Simulation summary

Compound & System & Theory & Remark & Result \\
\hline
reaction TiCl4* + SiI3* → TiCl3* + SiClI3* on Si-terminated C49-TiSi2(021) (axes a < c < b) & - & harmonic transition-state theory on optB88-vdW//rev-vdW-DF2 & the same calculation in rev-vdW-DF2 missed its lab check on barriers; the surface itself rearranges; close to its periodic image, so may depend on the cell's size; DFT didn't follow the whole path & 300 °C reverse rate constant per site at unit coverages, log10(k/s⁻¹) 12.0 \\
SiIOCH$_{3}$* → CH$_{3}$O* + SiI* on Si-terminated TaSi$_{2}$(10$\bar{1}$2) & - & harmonic transition-state theory on optB88-vdW//rev-vdW-DF2 & the same calculation in rev-vdW-DF2 missed its lab check on barriers & 300 °C reverse rate constant per site at unit coverages, log10(k/s⁻¹) 8.1 \\
reaction Ti(C6H6)* → Ti(cyclo[CCHCHCHCHCH])* + H* on Al-terminated γ-TiAl(110) & - & harmonic transition-state theory on r²SCAN+rVV10//rev-vdW-DF2 & the same calculation in rev-vdW-DF2 missed its lab check on barriers; the slab's lower magnetic state isn't used & 300 °C reverse rate constant per site at unit coverages, log10(k/s⁻¹) 0.3 \\
CHNH* decomposition to CH* + NH* on an Si-terminated PtSi(011) slab with axes labelled so that b < a < c & - & harmonic transition-state theory on optB88-vdW//rev-vdW-DF2 & the same calculation in rev-vdW-DF2 missed its lab check on barriers; the surface itself rearranges & 300 °C reverse rate constant per site at unit coverages, log10(k/s⁻¹) 1.8 \\
reaction SiCl2SiCl3* → SiCl3* + SiCl2* on Si-terminated tetragonal MoSi2(112) precovered with 3.2 CH per nm² & lateral cell area: 1.24 nm² & harmonic transition-state theory on r²SCAN+rVV10//rev-vdW-DF2 & the same calculation in rev-vdW-DF2 missed its lab check on clean surfaces' barriers; the surface itself rearranges; the barrier may be too high, as the path starts above the reactants' lowest state & 300 °C reverse rate constant per site at unit coverages, log10(k/s⁻¹) -2.5 \\
the reaction BHCl* → BCl* + H* on Ni(111) & - & harmonic transition-state theory on r²SCAN+rVV10//rev-vdW-DF2 & the same calculation in rev-vdW-DF2 missed its lab check on barriers & 300 °C reverse rate constant per site at unit coverages, log10(k/s⁻¹) 10.0 \\
reaction Al(CH3CH(CH2)CH3)2(CH2CHCH2)* → Al(CH3CH(CH2)CH3)2* + CH2CHCH2* on Al/Rh-terminated RhAl(110) & - & harmonic transition-state theory on RPBE//rev-vdW-DF2 & the barrier may be far too high, as the path may not begin at the reactant's lowest pose; the path may not begin at the reactant's pose; no saddle was found on the path & 300 °C reverse rate constant per site at unit coverages, log10(k/s⁻¹) 5.8; base-10 logarithm of the reactive sticking coefficient at 300 °C -3.9 \\
reaction Al(CH3CH(CH2)CH3)2(acac)* → Al(CH3CH(CH2)CH3)2* + acac* on Al-terminated θ-CuAl2(001) & acac: acetylacetonate & harmonic transition-state theory on rev-vdW-DF2 & this method missed its lab check on barriers; the surface itself rearranges; DFT didn't follow the whole path & 300 °C reverse rate constant per site at unit coverages, log10(k/s⁻¹) 1.9 \\
reaction step from MoCl$_{5}$* and AlH$_{3}$* to AlH$_{3}$Cl* and MoCl$_{4}$* on the Mo(110) facet & - & harmonic transition-state theory on RPBE//rev-vdW-DF2 & a bond is so stretched that an adsorbate may be little more than its pieces; only an estimate, as no saddle converged & 300 °C reverse rate constant per site at unit coverages, log10(k/s⁻¹) -2.1 \\
reaction Co(acac)2* → Co(CH3C(O)CHC(CH2)O)(acac)* + H* on Al/Co-terminated CoAl(110) & acac: acetylacetonate & harmonic transition-state theory on r²SCAN+rVV10//rev-vdW-DF2 & the same calculation in rev-vdW-DF2 missed its lab check on barriers; the program warned about an electronic state; may be bound too weakly, as this method favours another spin; the slab's lower magnetic state isn't used & 300 °C reverse rate constant per site at unit coverages, log10(k/s⁻¹) 4.7 \\
the reaction tmeda* → CH3N(CH3)CH2CHN(CH3)CH3* + H* on Ni/Si-terminated NiSi(010) (axes b < a < c) & tmeda: tetramethylethylenediamine & harmonic transition-state theory on RPBE//rev-vdW-DF2 & - & 300 °C reverse rate constant per site at unit coverages, log10(k/s⁻¹) 2.2; base-10 logarithm of the reactive sticking coefficient at 300 °C -16.1 \\
the reaction RhCl2* → RhCl* + Cl* on Rh(111) precovered with 15.9 Si per nm² & 1.01 nm² cell & harmonic transition-state theory on rev-vdW-DF2 & this method missed its lab check on clean surfaces' barriers & 300 °C reverse rate constant per site at unit coverages, log10(k/s⁻¹) 10.0 \\